First-principles data

HSE06 gives Na2Li3RuO4 [C2] a V/N of 11.7 Å^3/atom.
r2SCAN predicts that monoclinic MoRuGe4 [No. 11] has a V/N of 15.5 Å^3/atom.
SevenNet-0 (machine-learned potential) predicts that tetragonal Ag8In [No. 139] has a V/N of 18.5 Å^3/atom.
r2SCAN predicts that Hg4Zn6SeSTe8 [Cm] has a V/N of 29.7 Å^3/atom.